{"compound": "rhombohedral Cd1 Ge1 O3", "space_group": "No. 167", "method": "optB86b-vdW", "hole mass (harmonic mean over directions) [m_e]": 1.934}
{"compound": "monoclinic Cd1 Mg2 Se4 Sn1", "space_group": "No. 5", "method": "PBEsol", "formation energy [eV per atom]": -0.82}
{"compound": "Sn3C4", "space_group": "C2/m", "method": "PET-OMAD-S (machine-learned potential)", "formation energy [eV per atom]": 0.94}
{"compound": "rhombohedral C1 N3 Ti2 Zr2", "space_group": "No. 160", "system": "-1.2% uniaxial strain along [0001]", "method": "CHGNet 0.3.0 (machine-learned potential)", "volume [Å³ per atom]": 11.1}
{"compound": "triclinic C₁₁H₂₄Cl₆In₂Te₂", "space_group": "No. 2", "method": "HSE06+D3", "theoretical smallest direct gap [eV]": 4.642, "hole mass (harmonic mean over directions) [m_e]": 3.794}
{"compound": "hexagonal ordered Sn₀.₅Ge₀.₅", "space_group": "No. 186", "method": "GFN1-xTB (tight binding)", "volume [Å³ per atom]": 28.3}
{"compound": "hexagonal Hf4 Ni3", "space_group": "No. 191", "method": "r2SCAN", "volume [Å³ per atom]": 16.2}
{"compound": "tetragonal Au9 Mn1 Ta2", "space_group": "No. 123", "method": "LDA (VWN)", "density of states within about 0.4 eV of the Fermi level [states/eV per atom]": 1.144, "spin polarisation near the Fermi level [%]": -16.93, "largest spin moment on one atom [μB]": 4.121}
{"compound": "CaLa2ZrO6", "space_group": "R3", "method": "MACE-MPA-0+D3(BJ) (machine-learned potential)", "elastic constant C44 [GPa]": 50.61, "Poisson's ratio (Hill average)": 0.294, "longitudinal speed of sound in a polycrystal [km/s]": 5.705, "transverse speed of sound in a polycrystal [km/s]": 3.079, "elastic Debye temperature [K]": 413.5}
{"compound": "rhombohedral Rh1 Se2 Tl1", "space_group": "No. 166", "method": "TASK", "density of states within about 0.2 eV of the Fermi level [states/eV per atom]": 0.213, "mean Fermi velocity [10⁵ m/s]": 3.168}
{"compound": "rhombohedral C1 Mo2 Sn1", "space_group": "No. 160", "method": "PET-OMAD-S (machine-learned potential)", "formation energy [eV per atom]": -0.04}
{"compound": "tetragonal Si1 Ta2", "space_group": "No. 139", "method": "r2SCAN", "elastic Debye temperature [K]": 360.8}
{"compound": "monoclinic Ca8 F8 Se1 Te3", "space_group": "No. 12", "method": "SevenNet-0 (machine-learned potential)", "shear modulus (Hill average) [GPa]": 14.70, "Young's modulus (Hill average) [GPa]": 39.85, "Poisson's ratio (Hill average)": 0.356, "longitudinal speed of sound in a polycrystal [km/s]": 4.074, "transverse speed of sound in a polycrystal [km/s]": 1.929, "elastic Debye temperature [K]": 239.5}
{"compound": "monoclinic Ag3 Bi2", "space_group": "No. 12", "system": "on the lattice of Ag3In2", "method": "HSE12s", "theoretical band gap [eV]": 0.00}
{"compound": "orthorhombic Al3 Ta2", "space_group": "No. 63", "method": "r2SCAN", "longest distance from Ta to its first shell of neighbours [Å]": 3.065}
{"compound": "monoclinic Cr1 Te3", "space_group": "No. 11", "method": "PET-OMat-S (machine-learned potential)", "remark": "doubtful: it includes the strain energy of another functional's geometry", "formation energy [eV per atom]": -0.06}
{"compound": "tetragonal Au1 Rh1 Ta1", "space_group": "No. 107", "system": "-1.2% biaxial strain in the (001) plane", "method": "PBEsol", "volume [Å³ per atom]": 15.8}
{"compound": "rhombohedral Au2 Ga2 Mg2 Sc1", "space_group": "No. 166", "method": "r2SCAN", "theoretical band gap [eV]": 0.00}
{"compound": "tetragonal Co3 Mn4 Ni1", "space_group": "No. 139", "method": "r2SCAN", "volume [Å³ per atom]": 11.7}
{"compound": "B2 NiHf", "space_group": "Pm-3m", "method": "N12-SX", "theoretical band gap [eV]": 0.00}
{"compound": "MgZn3Se2Te2", "space_group": "Cmm2", "method": "TPSS", "theoretical smallest direct gap [eV]": 1.294}
{"compound": "orthorhombic C1 S2", "space_group": "No. 60", "method": "PBEsol+D3(BJ)", "theoretical smallest direct gap [eV]": 3.297}
{"compound": "Ti3Nb3CN5", "space_group": "P3m1", "system": "on the lattice of Ti3Cr3CN5", "method": "HSE06", "density of states within about 0.4 eV of the Fermi level [states/eV per atom]": 0.323}
{"compound": "tetragonal Ga1 Pt6 Ta1", "space_group": "No. 123", "method": "HSE06", "density of states within about 0.2 eV of the Fermi level [states/eV per atom]": 0.121, "shear modulus (Hill average) [GPa]": 101.6, "Young's modulus (Hill average) [GPa]": 269.1, "elastic constant C11 [GPa]": 365.7, "elastic constant C12 [GPa]": 206.0, "elastic constant C13 [GPa]": 201.4}